Simulation summary

At the r²SCAN level, FeSbI in Pmn21 shows a formation energy of 0.17 eV/atom.

At the GFN1-xTB (tight binding) level, In5P4As in I-4 shows a lowest optical phonon at the zone centre (negative if imaginary) of 58.74 cm⁻¹.